Q: What does LDA give for orpiment (As2S3) (P21/c, #14)?
A: The m_h* (harmonic average over directions) is 1.079 mₑ.